| Formula | Space group | System | experimental value | Method | Remark | Result |
|---|---|---|---|---|---|---|
| ZnSnGePBi | P1 | - | - | HISS | doubtful | calculated band gap 0.3 eV |
| sodium tantalum oxide (NaTaO3) | R3c | - | NaTaO3 (perovskite, Pnma): band gap 3.96 eV | HSE | - | calculated band gap 4.3 eV |
| strontium oxide (SrO2) | C2/c | - | - | GGA-PBEsol | - | electron effective mass m* 1.03 m₀ |
| CsRbMgCdSb2 | Pmm2 | 1:1 superlattice | - | r²SCAN | - | cell volume per atom 36 Å3/atom |
| intermetallic Hf4GaSn | P4/mcc | 1:1 superlattice | - | LAK | - | electronic density of states near the Fermi level (within about 0.4 eV) 0.656 states/eV per atom |
| Co2SiGe | Pm | 4:4 superlattice | - | r²SCAN | - | cell volume per atom 12 Å3/atom |
| hafnium titanium cobalt boride (HfTiCo2B6) | Amm2 | 1:1 superlattice | - | vdW-DF2 | - | cell volume per atom 9 Å3/atom |
| Sr2MgZnP2F2 | P-4m2 | 1:1 superlattice | - | mBJ | - | hole eff. mass (directional harmonic avg.) 0.689 m₀; median optical transition energy E_med 5.391 eV |